DFT-PBEsol run on In8AsO8 in Fm-3m, (211) surface finished: workfunction = 4.72 eV
r²SCAN+rVV10 run on SnBi3Sb6 in R3m finished: average volume per atom = 32.0 Å^3/atom
optB86b-vdW run on O8PbRe2 in No. 164 finished: theoretical band gap = 3.92 eV
DFT-r2SCAN run on I3La in No. 167 finished: incompressibility = 12 GPa
r²SCAN+rVV10 run on 3R-WSe2 in R3m finished: volumetric mass density = 9.13 g cm⁻³, signed distance to the hull of all other phases (positive above) = -612 meV per atom, cohesive energy = 5.21 eV/atom; vs expt.: WSe2 (P63/mmc): cohesive energy 5.13 eV per atom (heats of formation); WSe2 (hexagonal, P63/mmc): density 9 g/cm³
r²SCAN+rVV10 run on PdTe2Cl6 in P-1 finished: average volume per atom = 27.9 Å^3/atom
DFT-r2SCAN run on BiSb3 in No. 166 finished: ΔHf = 0.01 eV/atom
DFT-r2SCAN run on Al8Co2KSi in No. 65 finished: ΔHf = -0.30 eV/atom
r²SCAN+rVV10 run on O6SeTi2Tl6 in No. 12 finished: average volume per atom = 22.5 Å^3/atom
r²SCAN+rVV10 run on AgBa9Cd4Sb9 in No. 26 finished: average volume per atom = 35.8 Å^3/atom
DFT-r2SCAN run on B5BeZr3 in No. 187 finished: magnetic moment = 0.00 μ_B/atom
DFT-r2SCAN run on CoFeN2 in No. 115 finished: average volume per atom = 10.2 Å^3/atom
r²SCAN+rVV10 run on Cd2ZnSe2S in Cmc21 finished: average volume per atom = 25.0 Å^3/atom
DFT-r2SCAN run on Co2NPV3 in No. 156 finished: average volume per atom = 11.7 Å^3/atom
DFT-r2SCAN run on NaO2Ta in No. 11 finished: phonon thermal conductivity κph in the direction where it is highest, from the Boltzmann equation with r2SCAN at 300 K = 27.97 W/(m·K)
r²SCANh run on Ag7HgNb7O24Zr in No. 146 finished: magnetic moment = 0.00 μ_B/atom